DFT results

| Compound | Space group | System | Theory | Remark | Magnetic moment [μ_B/atom] |
|---|---|---|---|---|---|
| Zr2Cr2CN3 | Imm2 | spins alternating (001) planes | DFT-PBEsol | - | 0.0 |
| Co3Fe | Pmmn | - | BEEF-vdW | - | 1.0 |
| ErP | P63/mmc | - | LDA+U | - | 1.5 |
| Pd4FeV | Cmmm | using the NbFePd4 cell parameters | DFT-r2SCAN | doubtful | 0.0 |
| MnTl2SiTe4 | I-42m | - | WC | - | 0.0 |
| Fe3CrLi4O8 | P2/m | biaxially strained by -1.6% in the (001) plane | DFT-r2SCAN | - | 1.1 |
| Ni9Y2Mg | R3m | biaxially strained by -0.75% in the (10-10) plane | DFT-r2SCAN | - | 0.2 |
| InTmTe2 | R-3m | - | DFT-HSE06 | - | 0.3 |
| OsMoKO6 | P-31c | - | DFT-PBEsol | doubtful | 0.1 |
| ZrFe4Hf | F-43m | - | GAM | - | 1.2 |
| Cu3V4LuO12 | Im-3 | - | DFT-r2SCAN | - | 0.1 |
| RhBaSeO6 | P312 | using the BaRhTeO6 cell parameters | optPBE-vdW | - | 0.1 |
| PdPt2Ni2Ru | P4/mmm | biaxially strained by +1% in the (001) plane | DFT (LDA) | - | 0.2 |
| Pd6MnMg | I4mm | - | BEEF-vdW | - | 0.6 |
| PuB2C | R-3m | biaxially strained by +1.5% in the (10-10) plane | DFT-r2SCAN | - | 1.2 |
| Ga3Np | P4/mmm | - | optB86b-vdW | not the ground state | 0.0 |
| Mn4Se2STe | I-42m | using the Zn4Se2STe cell parameters | DFT-PBEsol | - | 2.2 |
| Fe3Ta2Hf | P4/mmm | - | WC | - | 0.3 |
| FeSi2 (iron disilicide) | I4/mmm | - | DFT-PBEsol | - | 0.2 |
| L12 Al3Pu | - | biaxially strained by +3% in the (001) plane | WC | - | 0.0 |
| Sr3MgFe2O9 | P3m1 | - | DFT-HSE06 | - | 0.0 |
| ZrVS2 | Pmma | on the lattice of ZrTiS2 | DFT-r2SCAN | - | 0.4 |
| Rh6MnTa | P4/mmm | - | DFT-r2SCAN | - | 0.5 |
| Al4FeCo2 | I4mm | - | r2SCAN+SOC | - | 0.5 |
| RuFeCoGa | P4/nmm | - | DFT-PBEsol | - | 1.0 |
| PtCo2 | P-3m1 | biaxially strained by +1% in the (0001) plane | r2SCAN-L | - | 1.3 |
| Fe9Se10 | P-1 | - | MVS | - | 1.8 |
| Mo2IrO6 | P-3m1 | at 5 GPa | SCAN | not the ground state | 0.4 |
| Sn4CuMnSc2 | Amm2 | - | DFT-r2SCAN | - | 0.3 |
| BiMnKCl6 | P312 | spins antiparallel between neighbouring (0001) planes | DFT-PBEsol | - | 0.0 |
| CoOsZr2 | R-3m | biaxially strained by +3% in the (110) plane | DFT-r2SCAN | not the ground state | 0.0 |
| C2H8MnN2O4Te2 | P21/c | at 8 gigapascals | r2SCAN+rVV10 | - | 0.3 |